DFT results

InCuO (space group P2₁/m) | SevenNet-0 (machine-learned potential) (remark: doubtful: it relaxed to a cell whose proportions differ from the given one's by over 8%; without LO-TO splitting) | maximum zone-center phonon frequency (no LO-TO splitting): 634 1/cm
MgHgZnSe₃ (space group Imm2) | SevenNet-l3i5+D3(BJ) (machine-learned potential) (remark: without LO-TO splitting) | maximum zone-center phonon frequency (no LO-TO splitting): 289 1/cm
Cd2Mg4S3Se3 (space group P3m1) | r2SCAN (remark: without LO-TO splitting) | maximum zone-center phonon frequency (no LO-TO splitting): 382 1/cm
HfTaCoSi2 (space group I-4m2) | PBEsol (remark: without LO-TO splitting) | maximum zone-center phonon frequency (no LO-TO splitting): 540 1/cm
Ga₅P₂As₂Sb (space group C2) | MACE-MPA-0 (machine-learned potential) (remark: without LO-TO splitting) | maximum zone-center phonon frequency (no LO-TO splitting): 340 1/cm
PbAg₂S₂ (space group I4₁/amd) | SevenNet-0 (machine-learned potential) (remark: without LO-TO splitting) | maximum zone-center phonon frequency (no LO-TO splitting): 312 1/cm
ScInGaAlS₆ (space group R3) | r2SCAN (remark: without LO-TO splitting) | maximum zone-center phonon frequency (no LO-TO splitting): 348 1/cm
FeCo₂Rh (space group Pnma) | PBEsol (remark: without LO-TO splitting) | maximum zone-center phonon frequency (no LO-TO splitting): 268 1/cm
RuCo3Ag (space group R3m) | MACE-MPA-0 (machine-learned potential) (remark: without LO-TO splitting) | maximum zone-center phonon frequency (no LO-TO splitting): 228 1/cm
Pb₂HgSe₂Cl₂ (space group C2/m) | SevenNet-l3i5 (machine-learned potential) (remark: without LO-TO splitting) | maximum zone-center phonon frequency (no LO-TO splitting): 230 1/cm
Zr₄Co₄AlSn (space group C2/m) | MACE-MPA-0 (machine-learned potential) (remark: without LO-TO splitting) | maximum zone-center phonon frequency (no LO-TO splitting): 350 1/cm
Mo4AuGeC2 (space group P-6m2) | PBEsol (remark: without LO-TO splitting) | maximum zone-center phonon frequency (no LO-TO splitting): 633 1/cm
ScTiNi (space group Pnma) | SevenNet-l3i5 (machine-learned potential) (remark: doubtful: it relaxed to a cell whose proportions differ from the given one's by over 8%; without LO-TO splitting) | maximum zone-center phonon frequency (no LO-TO splitting): 259 1/cm
AuSnSb (space group F4̄3m) | optB88-vdW (remark: without LO-TO splitting) | maximum zone-center phonon frequency (no LO-TO splitting): 93 1/cm
CoAl2 (space group Fm-3m) | PBEsol (remark: without LO-TO splitting) | maximum zone-center phonon frequency (no LO-TO splitting): 331 1/cm
HgCd₄S₂Te₃ (space group R3m) | Stillinger-Weber (force field) (remark: without LO-TO splitting) | maximum zone-center phonon frequency (no LO-TO splitting): 343 1/cm
VNb₉ (space group P4/mmm) | MACE-MPA-0 (machine-learned potential) (remark: without LO-TO splitting) | maximum zone-center phonon frequency (no LO-TO splitting): 219 1/cm
C₄Te₆ (space group P2₁/c), at 8 GPa | rVV10 (remark: without LO-TO splitting) | maximum zone-center phonon frequency (no LO-TO splitting): 1408 1/cm
Sn₂Cd₂SeTe₃ (space group R3̄m) | PET-OMAD-S (machine-learned potential) (remark: without LO-TO splitting) | maximum zone-center phonon frequency (no LO-TO splitting): 132 1/cm
BaCd4GeSi2 (space group P4/mmm) | PBEsol (remark: without LO-TO splitting) | maximum zone-center phonon frequency (no LO-TO splitting): 377 1/cm
CaF2-type NiSi₂ | r2SCAN (remark: without LO-TO splitting) | maximum zone-center phonon frequency (no LO-TO splitting): 332 1/cm
Mn₅Si₂Al (space group I4/mmm) | MACE-MPA-0 (machine-learned potential) (remark: without LO-TO splitting) | maximum zone-center phonon frequency (no LO-TO splitting): 305 1/cm
CaAg₆Ga₂ (space group P4/mmm) | MACE-MPA-0 (machine-learned potential) (remark: doubtful: it relaxed to a cell whose proportions differ from the given one's by over 8%; without LO-TO splitting) | maximum zone-center phonon frequency (no LO-TO splitting): 185 1/cm
Rb₄KNaLi₂Te₄ (space group I4̄2m) | PET-OMat-S (machine-learned potential) (remark: without LO-TO splitting) | maximum zone-center phonon frequency (no LO-TO splitting): 222 1/cm